Within r2SCAN, ordered Hf₁.₅Ti₀.₅InC (P3m1) is found to have a plasma energy in r2SCAN of 3.98 eV, a resistivity at 300 K of a square wire 8 nm wide in r2SCAN of 18.0 μΩ cm, a phonon-limited resistivity at 77 K by Ziman's formula in r2SCAN of 1.75 μΩ cm, a Drude lifetime of the electrons at 300 K in r2SCAN of 24.4 fs, a rise of the phonon-limited resistivity with temperature at 300 K in r2SCAN of 0.394 % per K and a ratio of the highest to the lowest resistivity by direction in r2SCAN of 5.48.